First-principles data

| compound | system | theory | remark | result |
|---|---|---|---|---|
| uncovered (0001) face of titanium | O atom (in C4MoO4; bonded to C) of reacted Mo(CO)6 (split into C4MoO4 (on Ti), C (on Ti), O (on Ti) and CO (on Ti)), surface coverage 0.84 nm⁻² | r2SCAN ΔSCF on r2SCAN+rVV10 geometries | not checked against measurements; other products may be lower | initial-state part of the O 1s shift (relative to O bonded to C in gaseous hexacarbonylmolybdenum, after adding the adsorbate-free surface's work function) -0.79 eV |
| hydroxylated (-111) surface of monoclinic HfO2 (2.3 terminal OH/nm², 2.3 bridging OH/nm², 2.3 H2O/nm²) | O atom (bonded to Ru, and to Hf of the surface) of intact adsorbed RuO4, surface coverage 0.76 nm⁻² | r2SCAN ΔSCF on r2SCAN+rVV10 geometries | not checked against measurements; a bond of the surface opens | O 1s BE shift, initial-state part (reference: O bonded to Ru in gas-phase RuO4) -1.98 eV |
| bare Cu2O(111) | O atom (bonded to C; one of 5 alike) of intact adsorbed Mo(CO)6, coverage 0.81 per nm² | r2SCAN ΔSCF on r2SCAN+rVV10 geometries | not checked against measurements; another termination may be more stable; the surface is metastable, as it has a lower form; partly dissociated, with a bond stretched by over 18%; includes a rearrangement of the slab; a bond of the surface opens | initial-state part of the O 1s shift (relative to O bonded to C in gaseous hexacarbonylmolybdenum) 0.22 eV |
| α-cristobalite SiO2(101) with 4.9 Q³ silanols/nm² | O atom (in F4HO2W; bonded to O and W) of the adsorbed product of the step O-WF5* + H2O2 → O-WF4(OOH)* + HF (earlier: WF6 binds at O-H and loses F as HF), surface coverage 0.61 nm⁻² | r2SCAN ΔSCF on r2SCAN+rVV10 geometries | not checked against measurements; the product may have lower forms | initial-state contribution to the O 1s core-level shift relative to O bonded to H and O in gaseous H2O2 1.38 eV |